Simulation summary

At the r2SCAN-L level, Pd3TeSSe4 (space group #156) (under biaxial strain of +1% in the (0001) plane) shows a density of states within about 0.2 eV of the Fermi level of 0.437 states/eV per atom.

According to DFT-HSE06, GaInAl4N2 (space group #187) has a density of states within about 0.2 eV of the Fermi level of 0.190 states/eV per atom.

At the WC level, Nb2RuCo3 (space group R-3m) shows a density of states within about 0.2 eV of the Fermi level of 1.522 states/eV per atom.

According to rev-vdW-DF2, 1T-MoS2 (1 GPa) has a density of states within about 0.2 eV of the Fermi level of 0.436 states/eV per atom and a mean Fermi velocity of 3.849 10⁵ m/s.

According to DFT (LDA), WNi (space group #221) has a density of states within about 0.2 eV of the Fermi level of 1.394 states/eV per atom and a mean Fermi velocity of 3.334 10⁵ m/s.

According to DFT (LDA), In4Al2Sr3 (space group #12) has a density of states within about 0.2 eV of the Fermi level of 0.396 states/eV per atom.

At the DFT-r2SCAN level, Ga2Zr3 (space group #127) shows a density of states within about 0.2 eV of the Fermi level of 1.035 states/eV per atom.

At the TM level, In2CuAuNi2 (space group #187) shows a density of states within about 0.2 eV of the Fermi level of 0.514 states/eV per atom.

At the DFT-HSE06 level, Pt8Al (space group I4/mmm) (-3% uniaxial strain along [001]) shows a density of states within about 0.2 eV of the Fermi level of 0.645 states/eV per atom.

At the DFT-r2SCAN level, W2Co3Ni3 (space group R32) (+2.25% biaxial strain in the (0001) plane) shows a density of states within about 0.2 eV of the Fermi level of 0.718 states/eV per atom, an energy relative to the unstrained cell of 15.67 meV/atom and a mean in-plane stress, positive in tension of 9.416 GPa.

At the DFT-PBEsol level, Ca4AgSnN2 (space group Amm2) shows a density of states within about 0.2 eV of the Fermi level of 0.295 states/eV per atom.

According to DFT (LDA), VSn2S3Te2Se (space group Cm) (remark: doubtful) has a density of states within about 0.2 eV of the Fermi level of 0.467 states/eV per atom.